substitutional N at the O site in a-InGaZnO with In:Ga:Zn = 2:3:1 (at an O site originally bonded to Ga at 1.81 Å, Ga at 1.87 Å, In at 2.25 Å, Fermi level at the conduction band minimum, against ½N2 and ½O2) was studied in DD-PBE0 (remark: a learned potential made the glass; not checked against measurements, and a related check on crystals missed; one site in one model), where its ΔEf (charge +1) equals 6.15 eV and its ΔEf (charge -1) equals 2.93 eV. Within ωB97M-V/C-PCM//B3LYP-D4, the aqueous cleavage of the Si-O bond of Si(NH2)3-OSiH3 (a cluster model of silicon oxynitride) by HF with H3O⁺ (3 further explicit waters, etchant at 1 mol/L, its parts already together, associative path) (remark: this method missed its lab check) is found to have a Gibbs free energy of the fourth intermediate (adduct) relative to the separated reactants at 25 °C of -87.7 kJ/mol, a ΔG(TS5) vs. separated reactants (H transfer, 25 °C) of -80.5 kJ/mol, a G(fifth intermediate, adduct) − G(separated reactants) at 25 °C of -80.2 kJ/mol, a Gibbs free energy of TS6 (Si-O bond cleavage) relative to the separated reactants at 25 °C of -80.3 kJ/mol and a ΔG of the product complex vs. separated reactants (25 °C) of -163.1 kJ/mol. Within ωB97X-D3(BJ), gaseous VI2⁺ (triplet, cation of: vanadium diiodide) is found to have a harmonic frequency ω_1 (of 3 modes, lowest first) of 58 cm⁻¹, a harmonic frequency ω_2 (of 3 modes, lowest first) of 292 cm⁻¹ and a harmonic frequency ω_3 (of 3 modes, lowest first) of 378 cm⁻¹. Within RPBE ΔSCF on r2SCAN+rVV10 geometries, a surface Ru atom (bonded to 6 Al and 4 Ru, and to Cl of the adsorbate; 0.1 Å above the adsorbate-free surface's top heavy atom; one of 2 alike) beside reacted SiH3Cl (split into SiH (on Ru), 2 × H (on Ru) and Cl (on Al and Ru)) on bare RuAl(110) (coverage 1.00 per nm²) (remark: its lab check passed, but had no case like this; its calibration, in a metal, may not carry over; other products may be lower) is found to have a binding energy of the Ru 3d5/2 photoemission line (zero at the Fermi level, calibrated using one measured line) of 278.70 eV. Within CCSD(T)//ωB97X-D3(BJ), gaseous SnBr4 (name: tin tetrabromide) (remark: not checked against measurements) is found to have a vertical ionization energy of 11.00 eV, an adiabatic IE of 10.35 eV, an EA (vertical) of 1.54 eV, an electron affinity E(optimized neutral) − E(optimized anion) of 2.52 eV and a vertical detachment energy of the anion of 3.39 eV. Within RPBE//rev-vdW-DF2, the reaction Mo((CH3)3CN)2(NH)* → Mo((CH3)3CN)(NH)* + (CH3)3CN* on Mo/N-terminated β-Mo2N(001) (remark: the program warned about an electronic state) is found to have an activation energy from the adsorbed reactant of 1.31 eV. the loss of NH2 from SbH2(NH2) to give SbH2 in the gas phase was studied in CCSD(T)//ωB97X-D3(BJ) (remark: not checked against measurements), where its 0 K bond dissociation energy equals 2.55 eV. Within DFT (r2SCAN), substitutional F at the O site in a-InGaZnO with In:Ga:Zn = 1:2:1 (at an O site originally bonded to Ga at 1.85 Å, Zn at 1.94 Å, In at 2.27 Å, Fermi level at the conduction band minimum, against ½F2 and ½O2) (remark: a learned potential made the glass; not checked against measurements; one site in one model) is found to have a ΔEf (charge +1) of -1.13 eV. a free pair of neutral chromium and bismuth atoms (lowest electronic state found, spin-unrestricted) was studied in scalar-relativistic r2SCAN, where its expectation value of the total spin-squared operator S² at r = 0.3 Å equals 3.75, its expectation value of the total spin-squared operator S² at r = 0.35 Å equals 0.76, its expectation value of the total spin-squared operator S² at r = 0.4 Å equals 0.76, its expectation value of the total spin-squared operator S² at r = 0.45 Å equals 0.76, its expectation value of the total spin-squared operator S² at r = 0.5 Å equals 0.75 and its expectation value of the total spin-squared operator S² at r = 0.6 Å equals 0.76. Within rev-vdW-DF2, the elementary step cyclo[CH2CH2CH2CHCH]* → cyclo[CH2CH2CHCHCH]* + H* on ScSi(010) (Sc/Si termination, lattice parameters c < a < b) (remark: this method missed its lab check; the program warned about an electronic state) is found to have an activation energy from the adsorbed reactant of 0.63 eV and a transition-state energy relative to the gas-phase reactant of -0.23 eV. Within r2SCAN+rVV10, the etch step (*Si)2(*SiCl)Si• + CHF3(g) → (*Si)2(*SiCl)SiF + CHF2(g) (the dangling bond taking F from CHF3) on Si(100)-(2×1), with one Cl on each dimer atom (1.18 nm² cell) (remark: its k-points omit Γ, so the gap may be too wide) is found to have a lowest unoccupied orbital energy ε_LUMO of the slab relative to E_vac (post-step, any volatile product removed) of -4.77 eV. Within harmonic transition-state theory on optB88-vdW//rev-vdW-DF2, the reaction WBr5* + SiH3* → WBr4* + SiH3Br* on Si-terminated tetragonal WSi2(112) (remark: the same calculation in rev-vdW-DF2 missed its lab check on barriers; further bonds break past the saddle) is found to have a base-10 logarithm of the per-site forward rate constant in s⁻¹ at 200 °C and unit coverages of 6.7, a base-10 logarithm of the per-site forward rate constant in s⁻¹ at 300 °C and unit coverages of 8.0 and a base-10 logarithm of the per-site forward rate constant in s⁻¹ at 400 °C and unit coverages of 9.0. Within DFT (r2SCAN), S-covered hcp Ru(10-10), coverage of one S atom per surface cell (cut with its top layer 0.78 Å above the next, 92 Å² surface cell) (remark: not checked against measurements) is found to have a share of surface-reflected electrons that conserve k∥ of 0.76 and an interband reflection fraction for electrons of 0.55. Within transition-state theory on rev-vdW-DF2//r2SCAN+rVV10, the reaction O-H* + Hf(NMe2)4 → O-Hf(NMe2)3* + HNMe2 (Hf(NMe2)4 = tetrakis(dimethylamido)hafnium) on OH-terminated amorphous TiO2 (4.1 OH nm⁻²) (1.46 nm² cell, gas at 10 Pa) (remark: this method missed its lab check on sticking probabilities; one patch of a glass that a learned potential made) is found to have a log10 of net reaction events per site per second at 150 °C, disregarding competing reactions of 4.1, a log10 of net reaction events per site per second at 250 °C, disregarding competing reactions of 4.1, a log10 of net reaction events per site per second at 350 °C, disregarding competing reactions of 4.0 and a log10 of net reaction events per site per second at 450 °C, disregarding competing reactions of 4.0. the decomposition of surface-bound CO2 to surface-bound CO and O on Rh(111) already carrying 9.9 O adatoms per nm² (1.01 nm² cell) was studied in harmonic transition-state theory on RPBE//rev-vdW-DF2 (remark: the layer rearranges into a higher form than its reference, and a lower one may exist; the search may have missed a lower arrangement of the layer), where its log10 of the reverse rate constant in s⁻¹ at 300 °C, per site at unit coverages equals 5.0 and its base-10 logarithm of the reaction probability per incident gas molecule at 300 °C, if not blocked by the layer equals -29.3. Within scalar-relativistic LDA, a free pair of neutral selenium and molybdenum atoms (lowest electronic state found, classical scattering by the repulsive part of the potential, by centre-of-mass energy) (remark: not checked against measurements) is found to have a momentum transfer cross-section σmt at a collision energy of 100 eV of 4.52 Å², a momentum transfer cross-section σmt at a collision energy of 300 eV of 2.85 Å², a momentum transfer cross-section σmt at a collision energy of 1000 eV of 1.52 Å² and a momentum transfer cross-section σmt at a collision energy of 3000 eV of 0.814 Å². Within r2SCAN (VASP), Pd_Sc at the (111) CTB in Al3Sc (Pm-3m, cubic) (a mirror twin, relative to its site in the bulk) (remark: not checked against measurements; the reference site may not be converged; a lower structure may be missing) is found to have an E_site at d = 0.0 Å from the fault center (next to 12 Al) of -0.087 eV, an E_site at d = 2.3 Å from the fault center (next to 12 Al) of -0.210 eV and an E_site at d = 4.7 Å from the fault center (next to 12 Al) of 0.054 eV. gaseous Zr(OMe)3(SMe) (name: (methanethiolato)trimethoxozirconium) was studied in ωB97X-D3(BJ), where its Zr Hirshfeld charge equals 0.75 e, its Hirshfeld charge on each methoxy ligand equals -0.18 e and its Hirshfeld charge on the methanethiolato ligand equals -0.17 e. Within r2SCAN+rVV10, the ZrB2/o-HfO2/ZrB2 stack in short circuit ((001)-oriented Pca2_1 film, B-terminated (0001) electrodes) (8 cation planes thick, AlB2-type ZrB2 strained to fit the film, abrupt single-domain model, polarization counted from cubic fluorite, planes counted from the interface that the polarization points away from) (remark: not checked against measurements) is found to have a LDOS at EF (cation plane 7) of 0.0027 per eV per cation and a LDOS at EF (cation plane 8) of 0.065 per eV per cation. Within PBEsol ΔSCF on r2SCAN geometries, an O atom (bonded to 2 W at 2.15 to 2.16 Å and 2 Hf at 2.21 to 2.35 Å; 1.6 Å into the amorphous HfO2 from the electrode's outer plane) in a stack of amorphous HfO2 capacitor with W(110) electrodes and 6.2 excess O atoms per nm² (remark: atoms' shifts narrowly missed their lab check; one small model of the interface; the stack has a lower, rebuilt form; the shift's zero is unsure by a few tenths of an eV) is found to have an O 1s BE shift (reference: mean peak position in amorphous HfO2, 3–5.5 Å from the metal) of -0.33 eV, an initial-state O 1s CLS relative to the average line 3 to 5.5 Å into the amorphous HfO2 from the metal of 0.38 eV and a screening contribution to the O 1s binding energy shift relative to the average at 3–5.5 Å from the metal in amorphous HfO2 of -0.71 eV. Within ωB97M-V//ωB97X-D3(BJ), gaseous CH2(SiH3)2 (name: 1,3-disilapropane) is found to have a C 2p character of the orbital vacated on vertical ionization of 45 %, a Si 3p character of the orbital vacated on vertical ionization of 28 %, a H 1s character of the orbital vacated on vertical ionization of 24 % and an RMS radius of the vertically ionized orbital of 2.0 angstrom. Within hybrid DFT (HSE06), a vacancy of Mg next to a vacancy of Mg in MgO (Fm-3m) (charge -2, spin 1, about D2h symmetry, nucleus: O with 4 Mg at 2.04 to 2.11 Å, with the most spin, mean of 2 alike) is found to have a smallest-magnitude principal value of the ¹⁷O hyperfine tensor of 40.0 MHz, a ¹⁷O HFC principal value Aii (second largest in magnitude) of 40.1 MHz, a largest-magnitude principal value of the ¹⁷O hyperfine tensor of -144 MHz and a core-polarization contribution to the ¹⁷O isotropic hyperfine coupling constant of 51.2 MHz. TiO2 in the rutile structure with Ti partially replaced by In and Sb (2 and 2, respectively, in 8 formula units) (lowest arrangement found, stress-free, space group Cm) was studied in DFT (PBEsol) (remark: not checked against measurements), where its lowest non-acoustic phonon frequency at the gamma point (24-atom cell, LO-TO splitting omitted) equals 38 cm⁻¹ and its highest zone-centre optical phonon frequency in the 24-atom cell without LO-TO splitting equals 769 cm⁻¹. Within RPBE//rev-vdW-DF2, the reaction 3 MoH2Cp2(g) + 4/3 SiH3Cl(g) → Mo3Si(s) + 1/3 SiCl4(g) + 6 CpH(g) + 2 H2(g) (remark: this method missed its lab check, putting depositions too far uphill) is found to have an E_elec(products) − E_elec(reactants) of -1.61 eV, a ΔG at 200 °C with each gas at 1 bar of -4.42 eV, a ΔG at 300 °C with each gas at 1 bar of -5.04 eV and a ΔG at 400 °C with each gas at 1 bar of -5.64 eV.